According to DFT (PBE), NiAs-type PtBi (P63/mmc) (remark: without LO-TO splitting) has a highest zone-center phonon frequency of 159 cm-1.